r2SCAN+D3(BJ) gives neutral antisite aluminum on the scandium sublattice (Al_Sc) (site 2 of 2) in ordered Sc₀.₇₅Al₀.₂₅N (C2/m, No. 12) (32-atom supercell, elemental reference states) (remark: doubtful: it includes the strain energy of another functional's geometry) a ΔEf of 2.2 eV.
DFT-r2SCAN gives a neutral Ag vacancy in AgCoO2 (R-3m) (28-atom cell, from the pure elements) (remark: doubtful: it includes the strain energy of another functional's geometry) a ΔEf of 0.9 eV.
PBE+D3(BJ) gives a neutral H interstitial in rock-salt ZnO (Fm-3m) (32-atom cell, Zn-rich) a ΔEf of 2.0 eV.
DFT-r2SCAN gives a neutral oxygen monovacancy (V_O) in zircon-type BNbO₄ (36-atom supercell, elemental reference states) (remark: doubtful: it includes the strain energy of another functional's geometry) a ΔEf of 5.2 eV.
SevenNet-l3i5 (machine-learned potential) gives neutral antisite titanium on the strontium sublattice (Ti_Sr) in tetragonal TiSrO₃ (I4/mcm, No. 140) (40-atom supercell, elemental reference states) a ΔEf of 3.6 eV.
DFT-PBE predicts that a neutral ruthenium monovacancy (V_Ru) in B2 AlRu (Al-rich limit, 32-atom supercell) has a ΔEf of 0.3 eV.
DFT-PBEsol predicts that a neutral manganese monovacancy (V_Mn) in pyrochlore Mn₂In₂O₇ (44-atom supercell, elemental reference states) (remark: doubtful) has a ΔEf of 9.9 eV.
DFT (LDA) gives neutral antisite tungsten on the molybdenum sublattice (W_Mo) (site 2 of 3) in ordered W₀.₂₅Mo₀.₇₅S₂ (Pmm2, No. 25) (24-atom supercell, elemental reference states) (remark: doubtful: it includes the strain energy of another functional's geometry) a ΔEf of 0.2 eV.
DFT (LDA) gives a neutral selenium monovacancy (V_Se) in antifluorite Li₂Se (Se-rich limit, 48-atom supercell) (remark: doubtful: it includes the strain energy of another functional's geometry) a ΔEf of 4.8 eV.
DFT-PBE predicts that a neutral mercury monovacancy (V_Hg) (next to 1 S and 3 Se) in ordered Hg₀.₄Zn₀.₆S₀.₄Se₀.₆ (Cm, No. 8) (30-atom supercell, elemental reference states) (remark: doubtful: it includes the strain energy of another functional's geometry) has a ΔEf of 0.7 eV.
PBEsol+D3(BJ) gives a neutral nitrogen monovacancy (V_N) in orthorhombic MgLiN (24-atom supercell, elemental reference states) (remark: doubtful: it includes the strain energy of another functional's geometry) a ΔEf of 5.0 eV.
DFT-r2SCAN predicts that a neutral cobalt monovacancy (V_Co) (next to 8 Al, 1 Co and 1 Rh) in Al₁₀Co₃PtRh (Pm, No. 6) (30-atom supercell, elemental reference states) (remark: doubtful: it includes the strain energy of another functional's geometry) has a ΔEf of 1.8 eV.
DFT-PBEsol gives a neutral lead monovacancy (V_Pb) (next to 3 S and 3 Se) in Pb₃SSeTe (P3m1, No. 156) (24-atom supercell, elemental reference states) (remark: doubtful: it includes the strain energy of another functional's geometry) a ΔEf of 2.2 eV.
r2SCAN+D3(BJ) predicts that neutral antisite silicon on the tin sublattice (Si_Sn) in SnSi₅C₆ (P3m1, No. 156) (48-atom supercell, elemental reference states) (remark: doubtful: it includes the strain energy of another functional's geometry) has a ΔEf of -3.3 eV.
MACE-MPA-0 (machine-learned potential) predicts that a neutral S vacancy in a sheet of PdS2 (24-atom cell, S-rich) has a ΔEf of 2.0 eV.
DFT-PBEsol predicts that neutral antisite tin on the phosphorus sublattice (Sn_P) in ordered Sn₀.₅Ge₀.₅P₀.₅As₀.₅ (Cm, No. 8) (36-atom supercell, elemental reference states) has a ΔEf of 0.4 eV.